Computed values

[r²SCAN] amorphous Ga-Zn oxide (Ga:Zn = 2:1), O atom (bonded to 1 Ga and 2 Zn; 3.88 Å from the defect) at an O vacancy holding one H (charge -1; as H on metal; the missing O was bonded to 2 Ga and 1 Zn; nearest metals Ga at 1.8 Å, Ga at 1.9 Å, Ga at 3.1 Å, Ga at 3.1 Å and Zn at 3.3 Å) (remark: such values missed their lab check; a learned potential made the glass; metals trap two of the electrons): ¹⁷O quadrupole coupling constant (C_Q) = 4.27 MHz, quadrupolar asymmetry = 0.78